Calculations on Au3 Ba2 In4 Mg1 (P4̄m2, No. 115) with DFT (r2SCAN) yield a product of resistivity and electron mean free path along the least favourable axis of 26.7 ×10⁻¹⁶ Ω m².
With DFT (r2SCAN), we obtain for B2 Ru1 Ta2 (P4/mnc, No. 128) a product of resistivity and electron mean free path along the least favourable axis of 19.5 ×10⁻¹⁶ Ω m².
Calculations on Ta2V3Mo6 (C2/m) with DFT (r2SCAN) yield a product of resistivity and electron mean free path along the least favourable axis of 13.8 ×10⁻¹⁶ Ω m².
Calculations on Bi2 Sc1 (I4/mmm, No. 139) with r2SCAN+rVV10 yield a product of resistivity and electron mean free path along the least favourable axis of 26.2 ×10⁻¹⁶ Ω m².
Calculations on Ag1 Al2 Au4 Zn1 (R3̄m, No. 166) with DFT (r2SCAN) yield a product of resistivity and electron mean free path along the least favourable axis of 10.5 ×10⁻¹⁶ Ω m².
With DFT (r2SCAN), we obtain for W5RhIr6 (Immm) a product of resistivity and electron mean free path along the least favourable axis of 18.2 ×10⁻¹⁶ Ω m².
With DFT (r2SCAN), we obtain for Al4 U1 (Imma, No. 74) a product of resistivity and electron mean free path along the least favourable axis of 46.2 ×10⁻¹⁶ Ω m².
With DFT (r2SCAN), we obtain for Au1 Sr1 Y1 (P4/nmm, No. 129) a product of resistivity and electron mean free path along the least favourable axis of 43.2 ×10⁻¹⁶ Ω m² and a transport spin polarisation of -11 %.
With DFT (r2SCAN), we obtain for LaCoN3 (Cmmm) a product of resistivity and electron mean free path along the least favourable axis of 101 ×10⁻¹⁶ Ω m².
Calculations on TaNb3Mn4 (P4/mmm) with DFT (r2SCAN) yield a product of resistivity and electron mean free path along the least favourable axis of 16.4 ×10⁻¹⁶ Ω m².
With DFT (r2SCAN), we obtain for ordered Ir₂ZnSn₀.₅Ge₀.₅ (P4/mmm, No. 123) a product of resistivity and electron mean free path along the least favourable axis of 14.5 ×10⁻¹⁶ Ω m².
Calculations on Al1 Ru5 Si2 Zr2 (P4/mbm, No. 127) with DFT (r2SCAN) yield a product of resistivity and electron mean free path along the least favourable axis of 59.7 ×10⁻¹⁶ Ω m².
With DFT (r2SCAN), we obtain for Ge4 La2 Pd3 Si1 (P4̄m2, No. 115) a product of resistivity and electron mean free path along the least favourable axis of 35.9 ×10⁻¹⁶ Ω m².
With DFT (r2SCAN), we obtain for Sc2Al (P63/mmc) a product of resistivity and electron mean free path along the least favourable axis of 20.3 ×10⁻¹⁶ Ω m² and a transport spin polarisation of 28 %.
Calculations on Co1 Ga2 Mn1 (P4/mmm, No. 123) with DFT (r2SCAN) yield a product of resistivity and electron mean free path along the least favourable axis of 39.3 ×10⁻¹⁶ Ω m².
With r2SCAN+rVV10, we obtain for NiSbSe4 (P2/m) a product of resistivity and electron mean free path along the least favourable axis of 47.1 ×10⁻¹⁶ Ω m².
Calculations on Mn1 Rh2 Se2 Te2 (C2/m, No. 12) with DFT (r2SCAN) yield a product of resistivity and electron mean free path along the least favourable axis of 345 ×10⁻¹⁶ Ω m².
Calculations on FeCu2Al7 (P4/mnc) with DFT (r2SCAN) yield a product of resistivity and electron mean free path along the least favourable axis of 33.7 ×10⁻¹⁶ Ω m².
With DFT (r2SCAN), we obtain for Au3 Ba6 Ni1 (P2₁/c, No. 14) a product of resistivity and electron mean free path along the least favourable axis of 56.4 ×10⁻¹⁶ Ω m².
Calculations on ordered Hf₀.₅Zr₂.₅In (Pbam, No. 55) with DFT (r2SCAN) yield a product of resistivity and electron mean free path along the least favourable axis of 16.8 ×10⁻¹⁶ Ω m².
Calculations on Sc (P6₃/mmc, No. 194) with DFT (r2SCAN) yield a product of resistivity and electron mean free path along the least favourable axis of 28.0 ×10⁻¹⁶ Ω m².
With DFT (r2SCAN), we obtain for As1 Ca2 Pd8 (Amm2, No. 38) a product of resistivity and electron mean free path along the least favourable axis of 35.0 ×10⁻¹⁶ Ω m².
Calculations on As3 Ca2 Mg1 Pd4 (P4̄m2, No. 115) with DFT (r2SCAN) yield a product of resistivity and electron mean free path along the least favourable axis of 18.9 ×10⁻¹⁶ Ω m².
With DFT (r2SCAN), we obtain for Ti5MoAl2 (I4/mmm) a product of resistivity and electron mean free path along the least favourable axis of 28.0 ×10⁻¹⁶ Ω m².
Calculations on Zn (R-3m) with DFT (r2SCAN) yield a product of resistivity and electron mean free path along the least favourable axis of 10.8 ×10⁻¹⁶ Ω m².
With DFT (r2SCAN), we obtain for Mo12NiSi3 (Pmmm) a product of resistivity and electron mean free path along the least favourable axis of 29.2 ×10⁻¹⁶ Ω m².
With DFT (r2SCAN), we obtain for Mg2In6Ga (C2/m) a product of resistivity and electron mean free path along the least favourable axis of 11.9 ×10⁻¹⁶ Ω m².
With DFT (r2SCAN), we obtain for Y3Nb3Ru10B4 (Amm2) a product of resistivity and electron mean free path along the least favourable axis of 24.0 ×10⁻¹⁶ Ω m².
With DFT (r2SCAN), we obtain for WRh6Pt2 (C2/m) a product of resistivity and electron mean free path along the least favourable axis of 9.91 ×10⁻¹⁶ Ω m².
With DFT (r2SCAN), we obtain for Au5 Ba2 Ga3 (Ibam, No. 72) a product of resistivity and electron mean free path along the least favourable axis of 29.2 ×10⁻¹⁶ Ω m².
With DFT (r2SCAN), we obtain for Mg1 Sc4 Se5 (I4/m, No. 87) a product of resistivity and electron mean free path along the least favourable axis of 19.4 ×10⁻¹⁶ Ω m².
Calculations on Ag1 La2 Pt1 (P2₁/m, No. 11) with DFT (r2SCAN) yield a product of resistivity and electron mean free path along the least favourable axis of 23.2 ×10⁻¹⁶ Ω m².